(11-20) CsICl6 surface (space group R-3m), film 5.0 angstroms in thickness by PET-OMat-S (machine-learned potential) => surface energy 0.0 J/m²
InAlCl6 (space group C2), two-dimensional (2D) nanosheet, 3-layer slab by HSE06+D3 => computed smallest direct gap 5.439 eV
In2Ga8P5Sb5 (space group Cm), P(In)× center (next to 2 P and 2 Sb), supercell size: 40 atoms, reference: pure elements by MACE-MPA-0 (machine-learned potential) => defect formation energy 1.3 eV
Mn5FeCo4 (space group P4/mmm) by DFT (r2SCAN) (remark: doubtful) => net moment 1.9 μB per atom
2H-CuAlO2 (space group P63/mmc), As substituting for Al, 1 in 8 by HISS => computed widest gap near the Fermi level 3.068 eV, computed gap between filled and empty levels 3.068 eV
TiNbC (space group R3m), Si(C) center (site 2 of 2), 1 in every 8 substituted by mBEEF (remark: doubtful: it includes the strain energy of another functional's geometry) => substitution energy 3.1 eV
Rh2CoAl4 (space group P4/mmm), Rh(Co)× center, 28-atom supercell by hybrid DFT (HSE06) => density of states within about 0.4 eV of the Fermi level 0.290 states/eV per atom
Mg2YCu2Ge2 (space group R-3m), (11-20) surface, 8.4 Å film by DFT (LDA) (remark: doubtful: it includes the strain energy of another functional's geometry) => surface energy 1.3 J/m²